First-principles data

- Cu (space group Fm-3m), free-standing 0.18 nm thick (100) film, 1 atomic layer, 300 K, current along [011]: r²SCAN (remark: not checked against measurements) ballistic conductance per width 3.22 G₀/nm, ballistic conductance per cross-sectional area 1.39 ×10¹⁵ S/m², ratio to the bulk's ballistic conductance per area 1.19, ratio to the bulk's conductivity (at the same constant relaxation time) 1.32
- copper–ligand bond scission Cu(CH$_{3}$C(CH$_{2}$)CH$_{3}$)* → Cu* + CH$_{3}$C(CH$_{2}$)CH$_{3}$* on Al-terminated θ-CuAl$_{2}$(001): harmonic transition-state theory on optB88-vdW//rev-vdW-DF2 (remark: the same calculation in rev-vdW-DF2 missed its lab check on barriers; the surface itself rearranges; the saddle has no imaginary mode on a rigid slab; the saddle is mainly another motion than the bond's breaking) log10 of the backward rate constant in s⁻¹ (300 °C, per site at unit coverages) 5.6
- amorphous indium gallium oxide (1:1 In:Ga) with one O replaced by F, oxygen position formerly bound to one gallium (1.83 Å) and two indium atoms (2.09, 2.10 Å): r²SCAN (remark: a learned potential made the glass; not checked against measurements; one site in one model) reaction energy of filling the O vacancy (negative if favourable) (from ½F2, charge 0 when empty and +1 when filled, Fermi level at the conduction band minimum) -4.84 eV, reaction energy of filling the O vacancy (negative if favourable) (from ½F2, charge +2 when empty and +1 when filled, Fermi level at the conduction band minimum) -3.81 eV
- H interstitial in a stack of amorphous Al$_{2}$O$_{3}$ between two TiN(001) electrodes, 1.1 angstrom from the electrode's outer atomic plane at interface no. 1, 8.6×10¹³ per square centimetre: r²SCAN (remark: one site in one model) number of Bader electrons that the electrode gains from the defect 0.33, length of the H atom's shortest bond, to N 1.02 Å, Bader charge of the H atom 0.36 e
- In$_{4}$AsP$_{3}$ (space group P$\bar{4}$3m), Cl$_{P}$ defect, alloy with ordered site occupancies: r2SCAN+rVV10 with HSE06 band edges transition level above valence band (+2/0) 0.98 eV, transition level below conduction band (+2/0) 0.17 eV
- CuAu-type InGaAs$_{2}$, S$_{As}$ defect, In and Ga in alternate (001) planes (the real alloy is mostly random), charge +1, atom: As with 2 Ga at 2.48 Å and 2 In at 2.61 to 2.64 Å, 4.1 Å from the defect: HSE06 ΔSCF on r2SCAN geometries (remark: such values missed their lab check; one k-point can split like atoms by about 0.3 eV) core-level As 3d binding-energy shift (relative to the perfect crystal) 0.28 eV
- partially F-substituted Si(111):H (one H per top Si atom, 7.8 H nm⁻² exchanged for F), reaction H(surface) + HF(g) → F(surface) + H2(g), surface unit cell of 1.15 nm²: rev-vdW-DF2//r2SCAN+rVV10 (remark: r2SCAN+rVV10 missed its lab check on metals) mean reaction energy (from zero up to this coverage) -0.93 eV, mean reaction energy (from 5.2 per nm² up to this coverage) -0.88 eV
- Σ5 (001) twist grain boundary in fluorite CoSi2: PBEsol + Landauer transport (remark: the same calculation in r2SCAN missed its lab check on pure metals' clean boundaries; a lower structure may exist) specific resistance 1.89 fΩ m², mean electron reflection probability 60.3 %, Landauer conductance per area 0.3193 ×10¹⁵ S/m²
- the gas-phase dissociative ionization e⁻ + NbF5(OH2) → NbF5⁺ + H2O + 2 e⁻: B2GP-PLYP-D3(BJ)//ωB97X-D3(BJ) (remark: not checked against measurements) thermochemical threshold energy at 0 K 14.04 eV
- Mo (space group Im$\bar{3}$m), H bound to a monovacancy: r2SCAN+rVV10 on rescaled r2SCAN geometries (remark: not checked against measurements) log10 of the vacancies per host atom needed to trap half of the H (100 °C) -16.5, log10 of the vacancies per host atom needed to trap half of the H (400 °C) -9.6, log10 of the vacancies per host atom needed to trap half of the H (800 °C) -6.4
- clean Si$_{0.75}$Ge$_{0.25}$(001)-(2×1) surface, pseudomorphically strained to Si (−1.0% strain), reaction PH3(g) → PH2* + H* (dissociative adsorption) at the two atoms of one dimer (bare Ge and bare Ge), surface cell area 2.36 nm²: transition-state theory on RPBE//r2SCAN+rVV10 (remark: r2SCAN+rVV10 missed its lab check on barriers; one random arrangement of the alloy; the adsorbed state is at another site) log10 of the rate constant of crossing the barrier in s⁻¹ (from the adsorbed state, 400 °C) 4.8, log10 of the rate constant of crossing the barrier in s⁻¹ (from the adsorbed state, 600 °C) 6.5, log10 of the rate constant of crossing the barrier in s⁻¹ (from the adsorbed state, 800 °C) 7.6, log10 of the rate constant of crossing the barrier in s⁻¹ (from the adsorbed state, 1000 °C) 8.4
- Al(C$_{2}$H$_{5}$)$_{2}$I* → Al(C$_{2}$H$_{5}$)$_{2}$* + I* on the Al-terminated Al$_{3}$Ti(110) surface: optB88-vdW//rev-vdW-DF2 (remark: the same calculation in rev-vdW-DF2 missed its lab check) activation barrier from the adsorbed reactant 0.06 eV, energy of the transition state relative to the gas-phase reactant -1.34 eV